compound, method, remark, "200 °C forward rate constant, log10(k/s⁻¹)", "300 °C forward rate constant, log10(k/s⁻¹)", "400 °C forward rate constant, log10(k/s⁻¹)", "log10 kb (s⁻¹ per site, unit coverages) at 300 °C"
"loss of one B atom from adsorbed BNB to the Mo(321) surface, leaving BN* and B*", harmonic transition-state theory on RPBE//rev-vdW-DF2, "a lower path, on which other bonds change too, may exist", 7.8, 8.7, 9.4, 2.8
CH₂C(C)C(C)CO* → CH₂C(C)CC* + CO* on Ru(0001), harmonic transition-state theory on RPBE//rev-vdW-DF2, -, 6.3, 7.5, 8.4, 0.5